First-principles data

formula  space group  system  theory  DOS within ~0.4 eV of EF [states/eV per atom]
La2Ni2Au  Cmmm  -  r²SCAN  0.746
Ir2TiHf  Pmmm  3/3 SL  r²SCAN  0.727
Ni2ZrTi  Pm  1 + 1 superlattice  WC  0.885
GaAlIn2Ti2Hf2  Pmm2  2/2 SL  LDA  0.756